Calculated properties

isolated neutral Co–Cd diatomic system, lowest electronic state found, unrestricted calculation by scalar-relativistic Hartree-Fock (remark: unlike r2SCAN's) → net number of unpaired electrons at 1.8 Å 5, net number of unpaired electrons at 2 Å 5
isolated neutral Se–Tl diatomic system, lowest electronic state found, unrestricted calculation by scalar-relativistic r2SCAN → net number of unpaired electrons at 0.9 Å 1, net number of unpaired electrons at 1 Å 1, net number of unpaired electrons at 1.1 Å 1, net number of unpaired electrons at 1.2 Å 1, net number of unpaired electrons at 1.3 Å 1, net number of unpaired electrons at 1.4 Å 1
isolated neutral N–K diatomic system, lowest electronic state found, unrestricted calculation by scalar-relativistic r2SCAN → net number of unpaired electrons at 1.4 Å 0.00, net number of unpaired electrons at 1.5 Å 0.00, net number of unpaired electrons at 1.6 Å 0.00, net number of unpaired electrons at 1.8 Å 2, net number of unpaired electrons at 2 Å 2, net number of unpaired electrons at 2.2 Å 2
isolated neutral O–Tc diatomic system, lowest electronic state found, unrestricted calculation by scalar-relativistic MP2 (remark: unlike r2SCAN's) → net number of unpaired electrons at 1.5 Å 1
an isolated pair of neutral P and Sr atoms, lowest electronic state found, spin-unrestricted by scalar-relativistic r2SCAN → net number of unpaired electrons at 1.1 Å 1, net number of unpaired electrons at 1.2 Å 1, net number of unpaired electrons at 1.3 Å 1, net number of unpaired electrons at 1.4 Å 1, net number of unpaired electrons at 1.5 Å 1, net number of unpaired electrons at 1.6 Å 1
an isolated pair of neutral K and Ni atoms, lowest electronic state found, spin-unrestricted by scalar-relativistic r2SCAN → net number of unpaired electrons at 1.1 Å 1, net number of unpaired electrons at 1.2 Å 1, net number of unpaired electrons at 1.3 Å 1, net number of unpaired electrons at 1.4 Å 1, net number of unpaired electrons at 1.5 Å 1, net number of unpaired electrons at 1.6 Å 1
isolated neutral Kr–Ba diatomic system, lowest electronic state found, unrestricted calculation by scalar-relativistic PBE0 (remark: unlike r2SCAN's) → net number of unpaired electrons at 1.3 Å 2, net number of unpaired electrons at 1.6 Å 0.00
isolated neutral Br–Ag diatomic system, lowest electronic state found, unrestricted calculation by scalar-relativistic r2SCAN → net number of unpaired electrons at 0.9 Å 0.00, net number of unpaired electrons at 1 Å 0.00, net number of unpaired electrons at 1.1 Å 0.00, net number of unpaired electrons at 1.2 Å 0.00, net number of unpaired electrons at 1.3 Å 0.00, net number of unpaired electrons at 1.4 Å 0.00
isolated neutral Rh–Xe diatomic system, lowest electronic state found, unrestricted calculation by scalar-relativistic r2SCAN → net number of unpaired electrons at 1.4 Å 1, net number of unpaired electrons at 1.5 Å 1, net number of unpaired electrons at 1.6 Å 1, net number of unpaired electrons at 1.8 Å 1, net number of unpaired electrons at 2 Å 1, net number of unpaired electrons at 2.2 Å 1
isolated neutral Co–In diatomic system, lowest electronic state found, unrestricted calculation by scalar-relativistic PBE0 (remark: unlike r2SCAN's) → net number of unpaired electrons at 0.3 Å 2, net number of unpaired electrons at 1.2 Å 2
an isolated pair of neutral Nb and Ta atoms, lowest electronic state found, spin-unrestricted by scalar-relativistic r2SCAN → net number of unpaired electrons at 0.8 Å 0.00, net number of unpaired electrons at 0.9 Å 0.00, net number of unpaired electrons at 1 Å 0.00, net number of unpaired electrons at 1.1 Å 0.00, net number of unpaired electrons at 1.2 Å 0.00, net number of unpaired electrons at 1.3 Å 0.00
an isolated pair of neutral Rb and Ag atoms, lowest electronic state found, spin-unrestricted by scalar-relativistic r2SCAN → net number of unpaired electrons at 2.4 Å 0.00, net number of unpaired electrons at 2.6 Å 0.00
isolated neutral Co–Zr diatomic system, lowest electronic state found, unrestricted calculation by scalar-relativistic r2SCAN (remark: spin-contaminated, so the true ground state's may differ) → net number of unpaired electrons at 1.1 Å 1, net number of unpaired electrons at 1.2 Å 1, net number of unpaired electrons at 1.3 Å 1
isolated neutral Al–Sc diatomic system, lowest electronic state found, unrestricted calculation by scalar-relativistic CCSD(T) (remark: unlike r2SCAN's) → net number of unpaired electrons at 1.1 Å 0.00, net number of unpaired electrons at 1.8 Å 0.00
isolated neutral Ar–Zr diatomic system, lowest electronic state found, unrestricted calculation by scalar-relativistic Hartree-Fock (remark: unlike r2SCAN's) → net number of unpaired electrons at 1.2 Å 4, net number of unpaired electrons at 1.3 Å 2, net number of unpaired electrons at 1.4 Å 2, net number of unpaired electrons at 1.5 Å 2
an isolated pair of neutral Na and V atoms, lowest electronic state found, spin-unrestricted by scalar-relativistic r2SCAN (remark: spin-contaminated, so the true ground state's may differ) → net number of unpaired electrons at 2.6 Å 4